First-principles data

rock-salt ZrP (r2SCAN lattice parameters and atomic positions) was studied in LAK, where its ρ₀λ figure of merit in the constant-mean-free-path approximation equals 9.50 ×10⁻¹⁶ Ω m².
InGaZnO$_{4}$ (amorphous, initially bare) after O → S substitution at 3.4 nm⁻² (lateral cell area of 1.16 nm²) was studied in r2SCAN+rVV10 (remark: one patch of a glass that a learned potential made), where its HOMO level of the slab's upper half relative to vacuum equals -6.62 eV and its LUMO level of the upper half of the slab relative to vacuum equals -5.37 eV.
The reaction Hf-O-H* + HfCl4 → Hf-O-HfCl3* + HCl (next cycle's ligand exchange; following O-H* + HfCl4 → O-HfCl3* + HCl and then O-HfCl3* + H2O → O-HfCl2(OH)* + HCl and then O-HfCl2(OH)* + H2O → O-HfCl(OH)2* + HCl and then O-HfCl(OH)2* + H2O → O-Hf(OH)3* + HCl; the grafted Hf is bonded to one O and one OH of the surface) on α-cristobalite SiO2(101) with 4.9 single silanols per nm² (1.63 nm² cell) was studied in transition-state theory on RPBE//r2SCAN+rVV10 (remark: r2SCAN+rVV10 missed its lab check on barriers; a lower path may exist), where its log10 of the rate coefficient in s⁻¹ for crossing the barrier out of the adsorbed state at 100 °C equals -1.1, its log10 of the rate coefficient in s⁻¹ for crossing the barrier out of the adsorbed state at 200 °C equals 2.0, its log10 of the rate coefficient in s⁻¹ for crossing the barrier out of the adsorbed state at 300 °C equals 3.9 and its log10 of the rate coefficient in s⁻¹ for crossing the barrier out of the adsorbed state at 400 °C equals 5.3.
The tin impurity atom on the (0001) facet of hexagonal Ru (space group No. 194) ((01-19) vicinal, no reconstruction, terraces averaging 10.5 Å in width separated by alternating A- and B-type steps, for the close-packed A-step with a square microfacet, coverage of one Sn per 8.1 Å of step) was studied in DFT-PBEsol (remark: not checked against measurements), where its energy gain on moving from the preferred terrace site to the preferred step site (positive if more stable at the step) equals 0.39 eV, its change in step energy per unit length on moving Sn from the terrace to the step equals -48 meV/Å, its log10 of the step-to-terrace site occupancy ratio (most stable site of each, dilute Boltzmann estimate at 25 °C) equals 6.6, its log10 of the step-to-terrace site occupancy ratio (most stable site of each, dilute Boltzmann estimate at 200 °C) equals 4.2 and its log10 of the step-to-terrace site occupancy ratio (most stable site of each, dilute Boltzmann estimate at 400 °C) equals 2.9.
Within rev-vdW-DF2//r2SCAN+rVV10, the reaction N-AlMe2* + N2H4 → N-AlMe(NHNH2)* + CH4 (co-reactant's ligand exchange; following N-H* + AlMe3 → N-AlMe2* + CH4; the grafted Al is bonded to one N and one NH2 of the surface) on AlN(10-10) passivated with NH$_{2}$ on Al and H on N, one on each top-layer atom (0.93 nm² slab cell) (remark: not checked against measurements) is found to have a reactant adsorption energy (negative if bound) of -0.46 eV, a net reaction energy including product desorption, from separated reactants to separated products of -0.61 eV, a best-site reaction energy including product desorption, from separated reactants to separated products (best of the sites found) of -1.15 eV, an energy of reaction from isolated reactants to adsorbed products, before any product desorbs of -0.76 eV and a product desorption energy of 0.16 eV.
Within r2SCAN+rVV10, tricarbonyl(trimethylenemethane)ruthenium adsorbed on amorphous WO$_{3}$ with 4.1 OH/nm² (model of the native oxide on W) (lateral cell area: 1.46 nm²) (remark: one patch of a glass that a learned potential made) is found to have a change in the cell's dipole moment on adsorption (positive if its positive end points outward) of 0.06 e Å, a zero-point correction to the adsorption energy, ΔE$_{ZPE}$ of 0.02 eV and a molar entropy of adsorption (harmonic) at 250 °C and 1 bar of -176 J/(mol K).
Within r2SCAN on HSE06 geometries, an O vacancy neighboring a Zr vacancy in baddeleyite (ZrO$_{2}$) (charge -3, spin 1/2, on the O site with 3 Zr at a mean 2.09 Å, about C1 symmetry, nucleus: Zr with 6 O at 2.05 to 2.27 Å, 3.43 Å from the atom with the most spin) (remark: hardly checked against measurements for such a metal; much of the isotropic part may be the PAW potential's error; the isotropic part is numerically unsure by about 3 MHz; the orbital term is left out, and may be large; the isotropic part lacks core polarization; in a test radical the isotropic part was over 25% off the all-electron value) is found to have an a$_{iso}$(⁹¹Zr) of -58.0 MHz.
Within DFT-r2SCAN, an extra K atom in amorphous CaMgSi2O6 (charge +1, mean over cells) (remark: not checked against measurements; a learned potential made the glass) is found to have an overall barrier to travel 10 Å from the most stable position of 2.35 eV.
the gas-phase dissociative ionization e⁻ + Hf(NEt2) → Hf + NEt2⁺ (rearranged) + 2 e⁻ was studied in PBE0-D3(BJ)//ωB97X-D3(BJ) (remark: not checked against measurements; an atom's spin-orbit lowering may be too small), where its 0 K thermochemical threshold energy equals 9.01 eV.
The reaction N-H* + AlMe2(OiPr) → N-AlMe2* + iPrOH (first ligand exchange) on β-Si$_{3}$N$_{4}$(0001) terminated with 6.0 NH$_{2}$ and 6.0 NH groups per nm² (periodic cell with a 1.50 nm² cross section) was studied in transition-state theory on HSE06-D3(BJ)//r2SCAN+rVV10 with a ωB97M-V cluster correction (remark: r2SCAN+rVV10 missed its lab check on barriers; the products lie above the transition state), where its common logarithm of the rate coefficient in s⁻¹ for reaction from the adsorbed state at T = 100 °C equals -1.9, its common logarithm of the rate coefficient in s⁻¹ for reaction from the adsorbed state at T = 200 °C equals 1.2, its common logarithm of the rate coefficient in s⁻¹ for reaction from the adsorbed state at T = 300 °C equals 3.2 and its common logarithm of the rate coefficient in s⁻¹ for reaction from the adsorbed state at T = 400 °C equals 4.6.
Within transition-state theory on PBE0-D3(BJ), the gas-phase reaction SiH3(NEt2) → SiH4 + EtN=CHMe (remark: not checked against measurements) is found to have a log10(k∞/s⁻¹) at 200 °C of -18.7, a log10(k∞/s⁻¹) at 300 °C of -13.1 and a log10(k∞/s⁻¹) at 400 °C of -9.1.
An N atom (bonded to 3 Si at 1.71 to 1.84 Å; 5.7 Å into the amorphous Si3N4 from the interface at the metal face (0001) of Al0.25Ga0.75N) in a stack of Si3N4 on the polar faces of Al0.25Ga0.75N was studied in HSE06 ΔSCF (remark: atoms' shifts narrowly missed their lab check; one small model of the interface; includes this model's interface dipole), where its N 1s BE shift (reference: mean peak position inside the Al$_{0.25}$Ga$_{0.75}$N) equals 0.22 eV.
A S substitutional neighboring an O interstitial in Si-I (charge +1, spin 1/2, about C1 symmetry, nucleus: Si with 4 Si at 2.35 to 2.36 Å, 3.65 Å from the atom with the most spin) was studied in r2SCAN on HSE06 geometries, where its spin-up minus spin-down electron count in the atom's Voronoi cell equals 0.026 electrons.
Within r2SCAN+rVV10//rev-vdW-DF2, SiH$_{2}$F(ads) → SiH$_{2}$(ads) + F(ads) on the Mo(110) surface (remark: not checked against measurements) is found to have a ΔE$_{r}$ (each adsorbed species calculated separately) of 0.10 eV.
Within r2SCAN+rVV10, single Pd atom on free-standing monolayer 1H-MoS$_{2}$ with a single Mo vacancy (remark: not checked against measurements; leaving the opening costs more) is found to have a through-plane migration barrier across the sheet from the deepest site of 0.54 eV.
the N-for-O substitution in amorphous Ga-Zn oxide with 2 Ga to every 1 Zn (O site originally coordinated by two Ga at 1.83 and 1.94 Å and one Zn at 2.09 Å) was studied in HSE06 (relaxed in HSE06) (remark: a learned potential made the glass; not checked against measurements, and a related check on crystals missed; one site in one model), where its energy of the oxygen vacancy filling reaction with half a molecule of N$_{2}$ (defect charge 0 unfilled and -1 filled, Fermi level at the conduction band minimum, negative if favoured) equals -0.21 eV and its energy of the oxygen vacancy filling reaction with half a molecule of N$_{2}$ (defect charge +2 unfilled and -1 filled, Fermi level at the conduction band minimum, negative if favoured) equals -1.64 eV.
HfCl4 adsorbed on clean NiAl(110) surface (lateral cell area: 0.92 nm²) was studied in rev-vdW-DF2//r2SCAN+rVV10 (remark: not checked against measurements), where its molecular adsorption energy (negative if bound) equals -1.38 eV.
Within LAK on r2SCAN geometries, GaN (hexagonal, P63mc) with 6.25% Be occupancy on the Ga site (2.7×10²¹ cm⁻³) (periodic dopants in the neutral charge state, lattice vectors of the r2SCAN-relaxed undoped host, spin-orbit effects omitted) (remark: not checked against measurements; the Fermi level is uncertain) is found to have a height of the valence-band maximum (VBM) above the Fermi energy of 0.233 eV and a CBM position above E$_{F}$ of 2.960 eV.
Within PBEsol + non-self-consistent spin-orbit coupling on rescaled r2SCAN geometries, a freestanding 1.12-nm-thick (111)-oriented thin film of cubic RuAl (space group No. 221) (thickness 13 atomic layers, two Al-terminated surfaces, T = 300 K, I ∥ [10-1]) (remark: not checked against measurements) is found to have a ballistic-limit G/W of 10.7 G₀/nm, a ballistic conductance per unit cross-sectional area of 0.740 ×10¹⁵ S/m², a ballistic conductance per unit area relative to bulk of 0.554 and a σ/σ$_{bulk}$ (same constant τ) of 0.220.
An O atom (neighbours Ga at 1.94 Å (which has 5 O), In at 2.07 Å (5 O), In at 2.09 Å (5 O); 2.44 Å from the defect) at interstitial H (charge -1; as H on metal; nearest metals In at 1.8 Å, In at 2.3 Å, In at 2.4 Å, Zn at 2.7 Å and In at 3.4 Å) in amorphous In-Ga-Zn-O (In:Ga:Zn = 5:1:3) was studied in DFT-r2SCAN (remark: such values missed their lab check; a learned potential made the glass; usually not the lowest form at this charge; includes a lasting rearrangement of the glass), where its ¹⁷O quadrupolar coupling constant C_Q equals 4.45 MHz and its η (EFG) equals 0.10.
Within r2SCAN+rVV10//rev-vdW-DF2, SiBr$_{4}$(a) → SiBr$_{3}$(a) + Br(a) on the Si-terminated (110) face of Mo$_{3}$Si (remark: the same calculation in rev-vdW-DF2 missed its lab check; DFT didn't follow the whole path) is found to have a reaction barrier measured from the adsorbed reactant of 0.20 eV and an E$_{TS}$ − E(gas-phase reactant) of -0.47 eV.
A freestanding 0.69-nm-thick (110)-oriented thin film of cubic PtAl (space group No. 198) (12-atomic-layer slab, Al-terminated on both sides, unrelaxed spacing of 0.65 Å to the subsurface Al/Pt layer, T = 300 K, transport along [1-10]) was studied in DFT-r2SCAN (remark: not checked against measurements), where its ballistic-limit G/W equals 4.90 G₀/nm, its ballistic conductance per unit cross-sectional area equals 0.551 ×10¹⁵ S/m², its ballistic conductance per unit area relative to bulk equals 2.81 and its σ/σ$_{bulk}$ (same constant τ) equals 1.99.
Within DFT-r2SCAN, the structure with 2 atomic layers of bcc molybdenum (110) sandwiched between fcc iridium (111) leads (bottom-up layer order, 15:14:15 surface meshes in the common cell, largest strain 1.4%, in-plane misorientation of close-packed rows 11° between layers 1 and 2 and 11° between layers 2 and 3, crystal axes of the two leads aligned) (remark: an idealized interface; a layer is distorted or partly rebuilt; a lower structure may exist) is found to have an interlayer separation d (lower Ir/Mo) of 2.17 Å and a smallest nearest-neighbour Ir–Mo separation between the lower iridium crystal and the molybdenum of 2.63 Å.
Within DFT (LDA), wurtzite AlN co-doped with Zn (8.33% of cation sites) and Si (8.33% of cation sites) (film orientation (0001), +1% biaxial strain, Al$_{40}$Zn$_{4}$Si$_{4}$N$_{48}$ simulation cell, one quasi-random structure) (remark: the same calculation in r2SCAN+rVV10 missed its lab check) is found to have an ε$_{∞}$,⊥ of 4.63 and a high-frequency dielectric constant parallel to the c axis of 4.86.